First-principles data

vanadium gold carbide V4Au2C3 in P-6m2
functional: r²SCAN
bulk modulus: 223 GPa

Ba2Ca3C3P2 in Pnma
functional: r²SCAN
density: 3.62 g/cm³
energy above competing phases: 43 meV/atom
cohesive energy: 4.74 eV/atom